DFT results

formula	case	functional	remark	log10 of the rate constant of crossing the barrier in s⁻¹ (from the adsorbed state, 100 °C)	log10 of the rate constant of crossing the barrier in s⁻¹ (from the adsorbed state, 200 °C)	log10 of the rate constant of crossing the barrier in s⁻¹ (from the adsorbed state, 300 °C)	log10 of the rate constant of crossing the barrier in s⁻¹ (from the adsorbed state, 400 °C)
Si(100)-2×1 slab with the dangling bond of every dimer atom saturated by one H	reaction Si-H* + GaEt3 → Si-Et* + GaHEt2 (ligand's swap with surface hydrogen), calculated in a cell of 1.18 square nanometers	transition-state theory on r²SCAN+rVV10	not checked against measurements	-3.3	-0.2	1.9	3.3